First-principles data

formula, symmetry, case, functional, remark, result
CH₂NCH adsorbate on the Al/Ir-terminated IrAl(110) facet, -, -, rev-vdW-DF2, -, total net Bader charge summed over the adsorbate atoms -0.58 e; adsorption-induced work function change at a coverage of one adsorbate per 1.02 nm² -0.75 eV; highest harmonic vibrational frequency of the adsorbate 3123 cm^-1
amorphous InGaZnO4, -, "Zn atom (bonded to 4 O at 1.93 to 2.03 Å) (the higher in coupling of 2 such), defect-free, quenched sample 8", r2SCAN meta-GGA, such values missed their lab check; a learned potential made the glass, QCC C_Q for Zn-67 16.7 MHz; η (EFG) 0.39
rutile titanium dioxide, P4₂/mnm, "Ta at an interstitial site, with the pure elements as reservoirs", rev-vdW-DF2 with HSE06 band edges, a lower state may be missing; an unsure finite-size correction; the guest may have taken a host atom's site; not checked against measurements, E_form (EF at midgap) -6.12 eV; preferred defect charge q with the electron chemical potential at mid-gap 5 e
amorphous In-Ga-Zn oxide (In:Ga:Zn = 1:3:2), -, "O atom (neighbours Ga at 1.83 Å (which has 4 O), Ga at 1.84 Å (5 O), Zn at 1.98 Å (4 O); 3.17 Å from the defect) at an O vacancy holding one H (charge +1; as H on metal; the missing O was bonded to 1 In and 2 Ga; nearest metals Ga at 1.8 Å, In at 2.1 Å, Ga at 2.8 Å, Ga at 3.2 Å and Ga at 3.2 Å)", HSE06 ΔSCF on r2SCAN geometries, "not checked against measurements; a learned potential made the glass; without the cell's charged background, about 0.2 eV higher per unit of positive charge", O 1s XPS binding energy shift vs. the mean over O atoms in the defect-free film 0.26 eV
gaseous CoCl2(NCMe), -, NCMe: acetonitrile, ωB97M(2)//PBE0-D3(BJ), -, broken-symmetry (BS) doublet energy referenced to the quartet 65.6 kJ/mol
Be-doped rock-salt MgO (2 Be replacing Mg in 16 formula units), -, "one quasi-random cell, (001) film at 0% biaxial strain, space group Cm", DFT-LDA, not checked against measurements, "strain energy relative to the unstrained cell 0.0 meV per formula unit; average biaxial stress (+ tensile, − compressive) 0.0 GPa"
"fluorinated monoclinic HfO2(-111), with 18.3 F per nm²", -, "surface Hf atom (bonded to 4 F and 4 O; 2.3 Å below the adsorbate-free surface's top heavy atom) beside intact adsorbed MoO2Cl2, coverage 0.76 per nm²", r2SCAN ΔSCF on r2SCAN+rVV10 geometries, "its lab check passed, but had no case like this; the surface is metastable, as it has a lower form; its calibration, in a metal, may not carry over; a bond of the surface opens; less sure for a transition metal in a compound", hafnium 4f7/2 ionisation energy referred to the adsorbate-free surface's vacuum level after calibration against a single measured line 24.90 eV
gas-phase ion-pair formation e⁻ + Te(OH)(OEt) → Te(OH)⁻ + OEt⁺ (rearranged) + e⁻, -, -, B2GP-PLYP-D3(BJ)//ωB97X-D3(BJ), not checked against measurements, 0 K thermochemical threshold energy 6.92 eV
Ru(0001) (clean surface), -, "reaction HfCl4 → HfCl3* + Cl* at a full inhibitor layer of iodoethane (bound by EtI → C2H4* + I* + ½ H2; 2.5 per nm²), less one molecule per cell,, 1.57 nm² cell", r2SCAN+rVV10, "not checked against measurements; from a constrained structure, not a true saddle", "ETS relative to the separated reactants -2.25 eV; activation barrier from the adsorbed state 0.54 eV; change in transition-state energy due to the inhibitor (inhibited − uninhibited, most favorable site on each) 0.57 eV"
gas-phase dissociation SnMeCl → SnMe + Cl, -, -, PBE0-D3(BJ)//ωB97X-D3(BJ), not checked against measurements, ΔE_diss(0 K) 3.98 eV
one Ne atom on substrate-free graphene with a hexagonal six-vacancy cluster and O_C substitutions at its 6 rim sites, -, -, HSE06-D3(BJ) on r2SCAN+rVV10 geometries, "r2SCAN+rVV10 missed its lab check on the few such cases measured; partly strain, at r2SCAN+rVV10's lattice constant", ΔE (free gas → permeation TS) 0.032 eV; translocation barrier measured from the physisorption minimum 0.072 eV
TlPt₅P, P4/mmm, r2SCAN structure, DFT (PBEsol), -, "ρ₀λ product along a (constant mean free path approximation) 30.1 ×10⁻¹⁶ Ω m²; ρ₀λ product along c (constant mean free path approximation) 20.3 ×10⁻¹⁶ Ω m²; ρ·λ (constant-MFP model, with ρ taken as 3/Tr σ) 25.9 ×10⁻¹⁶ Ω m²"
gaseous HfI4⁻, -, "doublet, anion of: hafnium tetraiodide", ωB97X-D3(BJ), -, Hf–I interatomic distance (central atom to ligand) 2.733 Å; smallest iodine–hafnium–iodine angle 101 degrees; maximum I–Hf–I valence angle 127 degrees
adsorbate-free Mo(110) surface, -, "ordered monolayer of the phosphonic acid C12H24F3O3P (R-PO(OH)2 → RPO3H* + ½ H2, R = 12,12,12-trifluorododecyl), 4.09 molecules per nm², 2 per cell", rev-vdW-DF2, this kind of calculation missed its lab check; such tilts were far too large, average tail tilt angle from the surface normal 45 degrees
Si(111) surface with each topmost Si atom bonded to one H atom, -, "etch step (*Si)SiH2Cl + HCl(g) → *SiH + SiH2Cl2(g) (HCl breaking the last Si-Si back bond), 1.15 nm² cell", HSE06-D3(BJ)//r2SCAN+rVV10, not checked against measurements, binding energy of the reactant to the surface (negative if bound) -0.24 eV; overall reaction energy (isolated reactants to isolated products) -0.41 eV; ΔE (separated reactants → adsorbed products) -0.73 eV; energy required to desorb the volatile reaction product 0.32 eV
adsorbate-free Al(111), -, "recoil ejection of Al from the surface, kick 50° from the outward normal at a random open azimuth to the Al atom, which has 9 Al-Al bonds to the surface and is outermost, 0.83 nm² cell at 0 K, one trajectory after a recoil of 6.658 eV", r2SCAN molecular dynamics, -, restoring force on Al at 81.51 fs 1.04 eV/Å; restoring force on Al at 98.33 fs 0.85 eV/Å; restoring force on Al at 119.93 fs 0.43 eV/Å; restoring force on Al at 143.37 fs 0.24 eV/Å
gas-phase electron-impact dissociative ionization e + AlH₂(SH) → AlH(SH)⁺ + H + 2e, -, -, B2GP-PLYP-D3(BJ)//ωB97X-D3(BJ), not checked against measurements, 0 K thermochemical threshold energy 10.57 eV
polar orthorhombic HfO₂ with Sn substituting for 6.25% of the cations, -, "stress-free, one quasi-random Hf30Sn2O64 cell, single domain, axis 1 the long one and 3 along the polarization as counted from fluorite", r2SCAN meta-GGA, not checked against measurements, elastic stiffness C11 339 GPa; elastic stiffness C22 408 GPa; elastic stiffness C33 399 GPa; elastic stiffness C23 126 GPa; elastic stiffness C13 87 GPa; elastic stiffness C12 129 GPa
the aqueous cleavage of the Si-Ge bond of SiH3-GeH3 (a cluster model of SiGe) by HF2⁻, -, "3 further explicit waters, etchant at 1 mol/L, associative path", ωB97M-V/SMD//B3LYP-D4, "this method missed its lab check; no saddle was found, so a constrained structure stands in for it", electronic energy of the silicon–germanium bond cleavage transition state (TS2) referenced to the infinitely separated reactants 22.6 kJ/mol
second intermediate in the aqueous cleavage of the Si-O bond of Si(OSiH3)2(NH2)-OSiH3 (a cluster model of silicon oxynitride) by H3PO4, -, "3 further explicit waters, etchant at 1 mol/L, associative path; at this point: adduct", ωB97M-V/SMD//B3LYP-D4, -, Wiberg index of the scissile Si–O bond to the leaving group 0.59; IAO charge on the central Si atom 1.79 e; IAO charge on the leaving O -1.02 e
the reaction cyclo[CH2CH2CH2CH2CH2]* → cyclo[CH2CH2CH2CH2CH]* + H* on Si-terminated ZrSi2(021) (axes c < a < b), -, -, RPBE//rev-vdW-DF2, "the barrier may be too low, as DFT didn't follow the whole path; the reactant is unbound in this method, so this means little", transition-state energy relative to the adsorbed reactant 1.45 eV
Cu at the Σ5 (210)[001] symmetric tilt grain boundary in fcc Ir, -, "substituting for Ir, 6.05 solute atoms per nm²", LAK + Landauer transport, the same calculation in r2SCAN missed its lab check on pure metals' clean boundaries; may not be converged, "RA_doped − RA_clean 0.571 fΩ m²; specific resistance (resistance × area) 1.06 fΩ m²; average probability of electron reflection 68.1 %; area-normalised Landauer conductance, G/A 0.6451 ×10¹⁵ S/m²"
Sb in place of one Ta atom in the top plane of the Ta(110) surface, -, -, rev-vdW-DF2, -, Sb height above the topmost atoms of the clean surface 0.36 Å; Sb off-centering distance 0.36 Å; d_min(Sb–Ta) 3.00 Å; Bader charge on Sb -0.75 e; largest atomic displacement in the host lattice 0.12 Å
ZnMe2 adsorbed on α-cristobalite SiO2(101) with 2.4 OSiMe3 and 2.4 OH per nm², -, "coverage 0.61 per nm², intact", r2SCAN+rVV10, "distant slab atoms move, so it may depend on the cell's size; one of several forms of this termination", "q_ads (Bader, net) 0.03 e; vacuum energy level shift on adsorption 0.13 eV"